Computed values

[r2SCAN] cubic Al2Zr [Fd-3m, #227]: crystal density = 4.577 g/cm³, mean nearest-neighbor separation = 2.803 Å, a-axis lattice constant = 7.497 Å, mean bond length between the Zr site and its 16 nearest neighbours = 3.143 Å [experiment: Al2Zr (C14, MgZn2 type Laves phase, P63/mmc): density = 4.56 g/cm³ (calculated from X-ray cell)]
[PBE] Mg2PrFeIn2 [P-62m]: cell volume per atom = 22.6 A^3/atom